{"compound": "monoclinic Al₂Au₄Gd₃", "space_group": "C2/m", "method": "r2SCAN", "worst-axis ρ0λ [×10⁻¹⁶ Ω m²]": 36.5}
{"compound": "triclinic C₁₆H₁₁Cl₇CoN₃", "space_group": "P-1", "method": "r2SCAN+rVV10", "theoretical energy band gap [eV]": 2.3}
{"compound": "tetragonal BiGa₂Sr₅", "space_group": "I4/mcm", "method": "r2SCAN", "stiffness coefficient c11 [GPa]": 51.2, "stiffness coefficient c12 [GPa]": 15.1, "stiffness coefficient c13 [GPa]": 19.5, "stiffness coefficient c33 [GPa]": 37.4, "stiffness coefficient c44 [GPa]": 22.6, "stiffness coefficient c66 [GPa]": 23.1}
{"compound": "tetragonal Al₃MgSc₁₂", "space_group": "P4/mmm", "method": "r2SCAN", "total magnetic moment per atom [μ_B/atom]": 0.4}